Relaxed structures from a DFT study of La in place of Hf at the 180° domain wall on (010) in polar orthorhombic (Pca21) HfO2

They can include metastable forms and reference structures, such as a clean host or a free molecule. Learned potentials proposed many of the starting structures, and made any amorphous part.

The defect with the wall at one place (Hf71LaO144, charge -1), relaxed in r2SCAN+rVV10:
216
Lattice="5.013 5.2835 0 -5.013 5.2835 0 -0.0003 0.0006 45.7953" pbc="T T T"
O -1.31 1.588 0.017
O 1.211 3.777 0.036
O -3.811 6.351 0.002
O 1.202 6.351 0.002
O -1.31 6.871 0.017
O 1.211 9.061 0.036
Hf 0.041 2.537 1.244
Hf -2.481 5.371 1.233
Hf 2.532 5.371 1.233
Hf 0.041 7.82 1.244
O 1.738 1.886 2.275
O -0.766 5.999 2.265
O 4.247 5.999 2.265
O 1.738 7.17 2.275
O -0.83 3.394 2.852
O -3.333 4.498 2.852
O 1.68 4.498 2.852
O -0.829 8.678 2.852
Hf -2.544 2.778 3.923
Hf 2.469 2.778 3.923
Hf -0.038 5.118 3.917
Hf -0.038 10.401 3.917
O -1.273 1.432 4.921
O -3.779 6.459 4.923
O 1.234 6.459 4.923
O -1.273 6.715 4.921
O 1.222 3.826 5.275
O -1.283 4.065 5.273
O 3.73 4.065 5.274
O 1.222 9.11 5.275
Hf -0.021 2.458 6.294
Hf -2.528 5.43 6.295
Hf 2.485 5.43 6.295
Hf -0.021 7.742 6.294
O 1.784 1.92 7.279
O -0.723 5.966 7.279
O 4.29 5.966 7.279
O 1.784 7.204 7.279
O -0.736 3.33 7.975
O -3.242 4.554 7.975
O 1.771 4.554 7.975
O -0.736 8.614 7.975
Hf -2.539 2.788 8.991
Hf 2.474 2.788 8.991
Hf -0.033 5.095 8.99
Hf -0.033 10.378 8.99
O -1.277 1.405 9.961
O -3.783 6.476 9.96
O 1.23 6.476 9.961
O -1.277 6.688 9.961
O 1.214 3.837 10.342
O -1.292 4.043 10.342
O 3.721 4.043 10.343
O 1.214 9.12 10.343
Hf -0.029 2.447 11.351
Hf -2.536 5.43 11.352
Hf 2.477 5.43 11.352
Hf -0.029 7.73 11.352
O 1.786 1.92 12.321
O -0.721 5.956 12.324
O 4.294 5.954 12.321
O 1.787 7.203 12.323
O -0.734 3.321 13.03
O -3.24 4.553 13.031
O 1.774 4.552 13.03
O -0.732 8.603 13.031
Hf -0.038 10.373 14.05
Hf -2.544 2.785 14.051
Hf 2.469 2.782 14.05
Hf -0.037 5.088 14.051
O -1.28 1.398 15.003
O -3.784 6.473 15.006
O 1.228 6.471 15.009
O -1.28 6.68 15.013
O 1.205 3.832 15.393
O -1.302 4.039 15.391
O 3.711 4.032 15.389
O 1.206 9.12 15.398
Hf -0.036 2.437 16.41
Hf -2.545 5.426 16.414
Hf 2.477 5.422 16.412
Hf -0.036 7.725 16.407
O 4.308 5.934 17.347
O 1.778 1.918 17.374
O -0.73 5.958 17.385
O 1.783 7.199 17.366
O -0.755 3.335 18.064
O 1.763 4.546 18.083
O -3.241 4.567 18.099
O -0.731 8.6 18.079
Hf -2.569 2.78 19.099
Hf 2.479 2.763 19.112
Hf -0.046 5.068 19.103
Hf -0.052 10.381 19.124
O -1.296 1.4 19.936
O -3.788 6.478 20.111
O 1.209 6.466 20.067
O -1.288 6.654 20.092
O 1.204 3.801 20.438
O 3.692 4.009 20.417
O -1.295 3.995 20.472
O 1.197 9.108 20.47
Hf 2.425 5.391 21.443
Hf -0.06 2.428 21.458
Hf -2.523 5.391 21.488
Hf -0.03 7.708 21.496
O 4.204 5.947 22.184
O -0.722 5.887 22.452
O 1.718 7.105 22.539
O -3.34 7.029 22.636
O -3.019 4.389 23.119
O 1.782 4.494 23.127
O -0.814 8.5 23.111
O -0.64 3.114 23.271
Hf -2.485 2.711 24.243
Hf 2.541 2.759 24.243
Hf 0.052 5.16 24.195
La -4.927 5.372 24.153
O 1.282 6.413 25.316
O 1.205 3.817 25.441
O -1.277 4.207 25.45
O -1.197 6.76 25.388
O 3.664 4.137 25.505
O 1.285 8.984 25.55
O -1.341 1.556 25.685
O -3.673 6.65 25.741
Hf -0.05 2.802 26.717
Hf -2.584 5.179 26.721
Hf 2.418 5.249 26.667
Hf -0.156 8.061 26.674
O -4.336 4.625 27.749
O 0.694 4.63 27.729
O -1.778 3.449 27.807
O 3.194 3.422 27.785
O -1.779 6.105 28.346
O 0.734 7.219 28.316
O 0.67 1.977 28.448
O 3.196 6.06 28.396
Hf -0.063 0.204 29.387
Hf -0.051 5.484 29.374
Hf -2.567 7.821 29.403
Hf 2.459 7.808 29.379
O 1.203 3.9 30.425
O -1.298 4.137 30.434
O 3.709 4.129 30.44
O 1.202 9.167 30.419
O 1.177 1.245 30.807
O -1.335 1.486 30.799
O 1.169 6.531 30.77
O -1.328 6.767 30.776
Hf -0.064 2.85 31.759
Hf -2.571 5.16 31.76
Hf 2.438 5.17 31.76
Hf -0.065 8.133 31.757
O -1.865 3.39 32.789
O 3.144 3.391 32.786
O -4.37 4.611 32.789
O 0.642 4.617 32.788
O 0.624 1.983 33.489
O -1.876 6.026 33.482
O 3.134 6.022 33.489
O 0.632 7.261 33.48
Hf -0.069 0.208 34.456
Hf -0.069 5.493 34.457
Hf -2.577 7.796 34.454
Hf 2.438 7.795 34.456
O 1.195 3.896 35.473
O -1.311 4.106 35.473
O 3.702 4.105 35.473
O 1.195 9.178 35.473
O 1.176 1.25 35.852
O -1.331 1.466 35.854
O 1.175 6.534 35.852
O -1.331 6.75 35.85
Hf -0.066 2.845 36.82
Hf -2.574 5.153 36.819
Hf 2.439 5.153 36.819
Hf -0.067 8.128 36.82
O -1.868 3.387 37.841
O 3.145 3.387 37.841
O 0.639 4.608 37.841
O 0.639 9.891 37.841
O 0.623 1.974 38.535
O -1.883 6.02 38.535
O 3.129 6.019 38.536
O 0.623 7.257 38.535
Hf -0.08 0.198 39.516
Hf -0.08 5.482 39.516
Hf -2.586 7.794 39.515
Hf 2.427 7.794 39.515
O 1.185 3.874 40.543
O -1.321 4.114 40.541
O 3.692 4.114 40.541
O 1.185 9.158 40.543
O -1.337 1.482 40.892
O -3.844 6.507 40.894
O 1.169 6.507 40.894
O -1.337 6.766 40.892
Hf -0.063 2.822 41.893
Hf -2.57 5.162 41.887
Hf 2.443 5.162 41.887
Hf -0.063 8.105 41.893
O -1.777 3.445 42.966
O 3.236 3.445 42.966
O -4.28 4.543 42.966
O 0.733 4.543 42.966
O 0.662 1.94 43.549
O -1.841 6.054 43.539
O 3.172 6.054 43.539
O 0.662 7.224 43.549
Hf 2.377 2.568 44.577
Hf -0.146 5.404 44.565
Hf 4.867 5.403 44.565
Hf 2.377 7.852 44.577
O -1.304 4.161 45.784
O 3.709 4.161 45.784

The defect with the wall at one place (Hf71LaO144, charge -1), relaxed in r2SCAN+rVV10:
216
Lattice="5.013 5.2835 0 -5.013 5.2835 0 -0.0003 0.0006 45.7953" pbc="T T T"
O -1.308 1.586 0.011
O 1.218 3.778 0.021
O -1.29 4.159 0.013
O 3.723 4.159 0.013
O -3.814 6.351 0.008
O 1.199 6.351 0.008
O -1.308 6.87 0.011
O 1.218 9.061 0.021
Hf 0.034 2.55 1.235
Hf -2.475 5.382 1.233
Hf 2.538 5.382 1.233
Hf 0.034 7.833 1.235
O 1.738 1.907 2.271
O -0.767 6.02 2.269
O 4.246 6.02 2.269
O 1.738 7.191 2.271
O -0.826 3.41 2.853
O -3.332 4.518 2.853
O 1.681 4.519 2.853
O -0.826 8.694 2.853
Hf -2.546 2.795 3.917
Hf 2.467 2.795 3.916
Hf -0.039 5.134 3.916
Hf -0.039 10.418 3.916
O -1.278 1.45 4.922
O -3.784 6.479 4.922
O 1.229 6.479 4.922
O -1.278 6.733 4.922
O 1.222 3.845 5.275
O -1.285 4.084 5.274
O 3.728 4.084 5.275
O 1.222 9.128 5.275
Hf -0.025 2.479 6.29
Hf -2.532 5.449 6.29
Hf 2.481 5.449 6.29
Hf -0.025 7.762 6.29
O 1.778 1.94 7.279
O -0.728 5.988 7.279
O 4.285 5.988 7.279
O 1.778 7.224 7.279
O -0.741 3.35 7.975
O -3.247 4.577 7.975
O 1.766 4.577 7.975
O -0.741 8.634 7.975
Hf -2.545 2.811 8.986
Hf 2.468 2.811 8.986
Hf -0.039 5.116 8.986
Hf -0.039 10.4 8.986
O -1.287 1.427 9.96
O -3.793 6.5 9.96
O 1.22 6.5 9.961
O -1.287 6.71 9.961
O 1.208 3.86 10.342
O -1.298 4.067 10.342
O 3.715 4.066 10.343
O 1.208 9.144 10.343
Hf -0.038 2.472 11.347
Hf -2.545 5.455 11.347
Hf 2.468 5.454 11.347
Hf -0.038 7.755 11.347
O 1.777 1.945 12.32
O -0.73 5.981 12.323
O 4.285 5.98 12.32
O 1.777 7.228 12.322
O -0.742 3.345 13.03
O -3.25 4.58 13.031
O 1.765 4.58 13.031
O -0.74 8.628 13.032
Hf -2.555 2.813 14.046
Hf 2.458 2.81 14.046
Hf -0.048 5.114 14.047
Hf -0.049 10.398 14.045
O -1.295 1.424 15.001
O -3.798 6.502 15.003
O 1.213 6.502 15.007
O -1.294 6.706 15.011
O 1.195 3.863 15.393
O -1.313 4.066 15.391
O 3.7 4.059 15.391
O 1.195 9.149 15.398
Hf -0.049 2.465 16.404
Hf -2.558 5.456 16.409
Hf 2.464 5.455 16.405
Hf -0.049 7.754 16.403
O 4.297 5.962 17.345
O 1.773 1.952 17.366
O -0.739 5.984 17.378
O 1.774 7.232 17.361
O -0.762 3.359 18.066
O -3.255 4.599 18.1
O 1.752 4.58 18.085
O -0.741 8.626 18.086
Hf -2.587 2.818 19.097
Hf 2.456 2.806 19.106
Hf -0.063 5.098 19.095
Hf -0.073 10.41 19.121
O -1.325 1.419 19.935
O 1.186 6.513 20.048
O -3.812 6.526 20.082
O -1.313 6.68 20.075
O 3.674 4.037 20.43
O 1.188 3.855 20.451
O -1.314 4.02 20.458
O 1.183 9.164 20.486
Hf -0.07 2.454 21.442
Hf 2.402 5.446 21.443
Hf -2.524 5.445 21.468
Hf -0.046 7.724 21.473
O 4.198 5.983 22.178
O -0.662 5.884 22.393
O 1.756 7.2 22.484
O 1.685 1.819 22.558
O -0.825 8.473 23.123
O -2.967 4.491 23.163
O 1.828 4.564 23.195
O -0.618 3.208 23.263
La -0.009 10.513 24.121
Hf -2.503 2.793 24.227
Hf 2.468 2.795 24.239
Hf -0.018 5.104 24.19
O 1.242 6.477 25.217
O -1.231 6.67 25.181
O -1.326 1.54 25.423
O -3.677 6.628 25.419
O 1.206 3.897 25.584
O -1.246 4.114 25.586
O 3.671 3.956 25.713
O 1.313 9.07 25.661
Hf -2.501 5.418 26.622
Hf 2.475 5.442 26.611
Hf -0.031 7.766 26.575
Hf 0.005 2.538 26.657
O -0.849 6.079 27.704
O 1.627 7.096 27.749
O 4.145 6.072 27.76
O 1.612 1.8 27.854
O 1.738 4.503 28.248
O -0.767 3.41 28.291
O -3.226 4.516 28.286
O -0.702 8.658 28.297
Hf -2.448 2.724 29.29
Hf 2.614 2.763 29.291
Hf -4.896 5.202 29.274
Hf 0.081 5.195 29.284
O 1.281 3.718 30.548
O -1.348 1.549 30.618
O -1.226 4.242 30.559
O 3.793 4.258 30.552
O -3.859 6.405 30.648
O 1.176 6.412 30.575
O -1.333 6.814 30.595
O 1.28 8.987 30.565
Hf -0.078 2.749 31.753
Hf -2.59 5.193 31.764
Hf 2.426 5.212 31.752
Hf -0.093 8.038 31.76
O -1.784 3.396 32.833
O 3.216 3.395 32.817
O -4.296 4.547 32.837
O 0.719 4.561 32.82
O 0.73 1.903 33.428
O 3.242 6.05 33.421
O -1.77 6.057 33.417
O 0.74 7.178 33.408
Hf -0.038 0.165 34.443
Hf -0.038 5.443 34.437
Hf -2.546 7.79 34.44
Hf 2.469 7.788 34.44
O 1.214 3.85 35.483
O -1.291 4.102 35.485
O 3.72 4.101 35.482
O 1.215 9.13 35.487
O -1.317 1.457 35.837
O -3.821 6.494 35.837
O 1.189 6.491 35.83
O -1.316 6.741 35.832
Hf -0.052 2.815 36.818
Hf -2.559 5.135 36.818
Hf 2.453 5.136 36.817
Hf -0.053 8.097 36.817
O -1.842 3.369 37.849
O 3.169 3.369 37.846
O 0.664 4.58 37.847
O 0.663 9.864 37.848
O 0.647 1.946 38.53
O -1.859 6.004 38.529
O 3.153 6.003 38.529
O 0.648 7.228 38.528
Hf -0.065 0.174 39.511
Hf -0.065 5.458 39.511
Hf -2.571 7.774 39.511
Hf 2.442 7.774 39.511
O 1.2 3.851 40.545
O -1.307 4.097 40.545
O 3.706 4.096 40.545
O 1.2 9.134 40.545
O -1.327 1.464 40.893
O -3.833 6.484 40.893
O 1.179 6.484 40.892
O -1.327 6.747 40.892
Hf -0.052 2.802 41.888
Hf -2.559 5.144 41.887
Hf 2.454 5.144 41.887
Hf -0.052 8.086 41.888
O -1.761 3.428 42.971
O 3.252 3.428 42.971
O -4.267 4.519 42.971
O 0.746 4.519 42.971
O 0.671 1.915 43.544
O -1.835 6.033 43.542
O 3.178 6.033 43.542
O 0.671 7.198 43.544
Hf 2.374 2.555 44.568
Hf -0.135 5.388 44.566
Hf 4.878 5.388 44.567
Hf 2.375 7.839 44.568
